Simulation summary

1. F-exchanged α-quartz SiO2(0001) (9.7 geminal silanols per nm², 6.3 OH→F exchanges per nm²), one impact of a neutral 25 eV Ar atom, incident along the normal, aimed at a point 0.1 Å from the highest Si atom, on a line that passes 1.10 Å from F 0.1 Å above the top and 1.50 Å from O 0.4 Å below the top, slab at 0 K, depths below the host's highest atom, negative above it: r2SCAN molecular dynamics (remark: the total energy wasn't well conserved; one trajectory, not a mean) kinetic energy carried by the projectile 81.1 fs into the trajectory 1.09 eV, kinetic energy carried by the projectile 108.1 fs into the trajectory 1.13 eV, kinetic energy carried by the projectile 135 fs into the trajectory 1.16 eV, kinetic energy carried by the projectile 160.3 fs into the trajectory 1.17 eV, kinetic energy carried by the projectile 186.3 fs into the trajectory 1.17 eV
2. initially bare TiN(100), after adding 8.4 Cl per nm², one impact of a neutral 25 eV Ar atom, incident along the normal, on a line that passes 1.36 Å from Cl 2.2 Å above the top and 1.01 Å from N 0.3 Å below the top, slab at 0 K, depths below the host's highest atom, negative above it: r2SCAN molecular dynamics (remark: one trajectory, not a mean) kinetic energy carried by the projectile 192.8 fs into the trajectory 2.58 eV
3. initially bare Si(100), with buckled dimers (p(2×2)), after adding 13.5 F per nm², one impact of a neutral 25 eV Ne atom, incident along the normal, on a line that passes 0.72 Å from F 1.0 Å above the top and 1.81 Å from Si 0.2 Å below the top, slab at 0 K, depths below the host's highest atom, negative above it: r2SCAN molecular dynamics (remark: one trajectory, not a mean) kinetic energy carried by the projectile 27.4 fs into the trajectory 10.20 eV, kinetic energy carried by the projectile 34.4 fs into the trajectory 7.05 eV, kinetic energy carried by the projectile 51.6 fs into the trajectory 5.93 eV, kinetic energy carried by the projectile 80.6 fs into the trajectory 2.31 eV, kinetic energy carried by the projectile 121.5 fs into the trajectory 2.46 eV, kinetic energy carried by the projectile 148.1 fs into the trajectory 2.53 eV
4. bare amorphous Al2O3, one impact of a neutral 50 eV Ar atom, incident along the normal, on a line that passes 0.79 Å from O 0.6 Å below the top and 0.88 Å from Al 1.2 Å below the top, slab at 0 K, depths below the host's highest atom, negative above it: r2SCAN molecular dynamics (remark: one trajectory, not a mean; a learned potential made the glass) kinetic energy carried by the projectile 31.6 fs into the trajectory 2.61 eV, kinetic energy carried by the projectile 52.6 fs into the trajectory 1.22 eV, kinetic energy carried by the projectile 79.8 fs into the trajectory 1.53 eV, kinetic energy carried by the projectile 101.3 fs into the trajectory 2.02 eV, kinetic energy carried by the projectile 139.3 fs into the trajectory 2.20 eV, kinetic energy carried by the projectile 157.9 fs into the trajectory 2.19 eV
5. Cl-covered GaN(0001), θ = 0.75 per top Ga atom, one impact of a neutral 35 eV Ar atom, incident along the normal, aimed at a point 0.1 Å from the highest atom, which is Cl, on a line that passes 0.13 Å from Cl 2.1 Å above the top and 0.40 Å from Ga at the top, slab at 0 K, depths below the host's highest atom, negative above it: r2SCAN molecular dynamics (remark: one trajectory, not a mean) kinetic energy carried by the projectile 51.2 fs into the trajectory 2.22 eV, kinetic energy carried by the projectile 70.5 fs into the trajectory 2.30 eV, kinetic energy carried by the projectile 91.2 fs into the trajectory 2.33 eV, kinetic energy carried by the projectile 110.8 fs into the trajectory 2.37 eV, kinetic energy carried by the projectile 130.5 fs into the trajectory 2.37 eV
6. monolayer of WSe2, one impact of a neutral 50 eV Ar atom, incident along the normal, on a line that passes 1.12 Å from Se at the top and 1.16 Å from W 1.7 Å below the top, slab at 0 K, depths below the host's highest atom, negative above it: r2SCAN molecular dynamics (remark: one trajectory, not a mean) kinetic energy carried by the projectile 0.8 fs into the trajectory 50.02 eV, kinetic energy carried by the projectile 5 fs into the trajectory 49.93 eV, kinetic energy carried by the projectile 9.2 fs into the trajectory 49.17 eV, kinetic energy carried by the projectile 13.5 fs into the trajectory 45.40 eV, kinetic energy carried by the projectile 18.1 fs into the trajectory 33.86 eV, kinetic energy carried by the projectile 20.2 fs into the trajectory 27.51 eV